Calculated properties

- amorphous Al2O3 bearing 7.2 OH groups per square nanometer, intact adsorbed TaF5, surface concentration Γ = 0.90 nm⁻²: r²SCAN on r²SCAN+rVV10 geometries (remark: one small patch, and a learned potential made the glass; the surface is metastable, as it has a lower form; a bond of the surface opens) adsorbate-induced vacuum level shift relative to the adsorbate-free surface 1.16 eV
- In-Ga-O in the amorphous phase (In:Ga at. ratio 1:2), O atom (neighbours Ga at 1.84 Å (which has 4 O), Ga at 1.85 Å (4 O), In at 2.20 Å (4 O); 3.03 Å from the defect) at an O vacancy (charge +1; the missing O was bonded to 1 In and 2 Ga; nearest metals Ga at 1.7 Å, In at 2.1 Å, Ga at 2.5 Å, In at 3.1 Å and Ga at 3.6 Å): LAK on r²SCAN geometries (remark: not checked against measurements; a learned potential made the glass; this form is never the stable one in HSE06) contact hyperfine parameter for O-17 -81.0 MHz, smallest-magnitude principal value of the ¹⁷O hyperfine tensor -68.0 MHz, intermediate-magnitude ¹⁷O A-tensor principal component -68.0 MHz, oxygen-17 principal hyperfine parameter A of largest magnitude -106 MHz
- quartz (SiO2) in P3221, no. 154, Si vacancy, spin magnetic moments of 0 and 1 μB in charge states 0 and -1, respectively, metastable in charge state -1: DD-r²SCAN + one-dimensional multiphonon theory with HSE06 coupling (remark: a lower electronic state was found; one charge is never the lowest (negative U); one vibration describes it poorly; from an extrapolated curve; such values missed their lab check badly, and real capture can be far faster) σ_n (direct multiphonon, 300 K, q = 0) 3.2e-14 cm²
- bare Mo(110), W atom (in ClW; bonded to Cl, and to 4 Mo of the surface) of reacted WCl5 (split into ClW (on Mo) and 4 × Cl (on Mo)), coverage 0.89 per nm²: r²SCAN ΔSCF on r²SCAN+rVV10 geometries (remark: its lab check passed, but had no case like this; its calibration, in a metal, may not carry over; other products may be lower; less sure for a transition metal in a compound) BE(W 4f7/2) relative to the Fermi edge with single-line experimental calibration 30.94 eV
- H diffusing outward at the Rh(111) surface, θ_H = 10.6 nm⁻² (6 atoms/cell), least-bound atom, IS: lowest minimum at depth 2.15–4.3 Å, FS: lowest subsurface minimum at depth ≤ 2.15 Å, rest of the adlayer still adsorbed: BEEF-vdW on rescaled rev-vdW-DF2 geometries (remark: not checked against measurements) overall ΔE‡ (no ZPE correction) 0.39 eV
- pristine Ru(0001), tricarbonyl(trimethylenemethane)ruthenium adsorbed on a full inhibitor layer of thiophene (bound by thiophene → C4H4S*; 2.5 per nm²), 1.57 nm² slab cell, gas phase at 10 Pa: transition-state theory on rev-vdW-DF2//r²SCAN+rVV10 (remark: not checked against measurements; with estimated vibrations) base-10 logarithm of the equilibrium fractional coverage of the intact adsorbate at 250 °C, without reactions -7.8
- TiSi2 in Fddd, no. 70, S interstitial defect, energetically most favorable site, S dislodges Si and takes its place, 5 Ti and 4 Si around S, host Si moved off regular sites, for H2S decomposing to dissolved S and free H2: RPBE on rescaled r²SCAN geometries (remark: not checked against measurements) solution energy without ZPE correction 2.79 eV, ΔE_sol (with r2SCAN ZPE correction) 2.71 eV
- a-SiCN:H with 39 at.% H (modeled as Si36N22C28H54), reaction Si-C + H2 → Si-H + H-C of one molecule with one Si-C bond, at one 1.89 Å Si–C bond selected for a low-energy product, attacked Si coordinated by 1 H, 1 N and 2 C, leaving C by 1 H and 3 Si at 90°, 110° and 146° to that bond: r²SCAN+rVV10 (remark: the glass is a bond-switching model) zero-point energy correction to the pre-reaction complex energy (relative to the free gas and the empty glass) 0.02 eV, change in zero-point energy from the isolated gas molecule and empty glass to the transition state 0.10 eV, ZPE correction to ΔE_rxn (relative to the separated gas molecule and glass) 0.25 eV